Task: estimate the TM result for CrRh2Sn in I4/mmm.
Answer: mean density of states in a window of roughly ±0.4 eV centred on E_F 0.528 states/eV per atom and maximum local spin moment 2.856 μB

Q: What does r²SCAN give for tetragonal Ta8VCrC8 in P4/m, no. 83?
A: The total magnetic moment per atom is 0.14 μB/atom.